Mg3Cd2ZnSe6 in P3m1, neutral cadmium vacancy defect (Vac_Cd) (site 2 of 2), 48-atom supercell, referenced to the pure elements by PBEsol (remark: doubtful) → defect formation enthalpy ΔH_f 3.32 eV
ordered In0.375Ga0.625N in Pm, neutral gallium vacancy defect (Vac_Ga) (site 4 of 5), 32-atom supercell, referenced to the pure elements by PBEsol+D3 (remark: doubtful: it includes the strain energy of another functional's geometry) → defect formation enthalpy ΔH_f 7.65 eV